{"compound": "amorphous SiO2 with 4.1 OH per nm²", "system": "band of the O-C stretch of CH3 bonded to O (mixed with the antisymmetric Si-O stretch of O bonded to two Si; the lower in wavenumber of 2 such; one mode per cell) at the reacting site after the step O-H* + SiPh(OMe)3 → O-SiPh(OMe)2* + MeOH, 1.5 nm² cell", "method": "r2SCAN+rVV10", "remark": "not checked against measurements; one small patch, and a learned potential made the glass; the product may have lower forms", "out-of-plane IR intensity per cell [km/mol]": 4.3}
{"compound": "clean Si(001)-2×1", "system": "band of the bend of SiH bonded to C and two Si (mixed with the skeletal bend at C bonded to four Si; C-Si stretch of SiH bonded to C and two Cl; the higher in wavenumber of 2 such; one mode per cell) at the reacting site after the step SiH2Cl2(g) → SiHCl2* + H* (at the two atoms of one dimer (bare Si and bare C)), 2.4 nm² cell", "method": "GGA-PBEsol", "remark": "not checked against measurements; the product may have lower forms", "out-of-plane IR intensity per cell [km/mol]": 3.9}
{"compound": "(-111) facet of monoclinic HfO2 hydroxylated to 2.3 terminal and 2.3 bridging OH sites per nm²", "system": "band of the O-C stretch of C bonded to Mo and O (the lower in wavenumber of 2 such; one mode per cell) at the reacting site after the step Mo(CO)6 → Mo(CO)5* + CO, computational cell 1.3 nm² in area", "method": "GGA-PBEsol", "remark": "not checked against measurements; the product may have lower forms; rough, from few k-points", "total in-plane IR intensity per cell (both components added) [km/mol]": 2600}
{"compound": "β-Si3N4(0001) with NH2 and NH coverages of 6.0 and 6.0 nm⁻²", "system": "band of the bend of NH bonded to two Si (the highest in wavenumber of 3 such; one mode per cell) at the reacting site after the step N-H* + SiMe3Cl → N-SiMe2Cl* + CH4, computational cell 1.5 nm² in area", "method": "GGA-PBEsol", "remark": "not checked against measurements; the product may have lower forms; rough, from few k-points", "total in-plane IR intensity per cell (both components added) [km/mol]": 16}
{"compound": "hydroxylated (0001) surface of α-Al2O3 at a bridging OH coverage of 15.3 nm⁻²", "system": "band of the O-H stretch of weakly hydrogen-bonded OH bonded to two Al (2 modes per cell) at the reacting site after the step O-H* + SiCl4 → O-SiCl3* + HCl, computational cell 1.4 nm² in area", "method": "rev-vdW-DF2", "remark": "not checked against measurements; the product may have lower forms", "out-of-plane IR intensity per cell [km/mol]": 160}
{"compound": "dimerized Ge(100) slab (2×1 reconstruction, one terminal H per dimer atom)", "system": "band of the rock of CH3 bonded to C (mixed with the rock of CH3 bonded to N; the highest in wavenumber of 4 such; 3 modes per cell) at the reacting site after the step Ge-H* + Hf(NEtMe)4 → Ge-Hf(NEtMe)3* + HNEtMe, computational cell 1.3 nm² in area", "method": "GGA-PBEsol", "remark": "not checked against measurements; the product may have lower forms; rough, from few k-points", "total in-plane IR intensity per cell (both components added) [km/mol]": 9.0}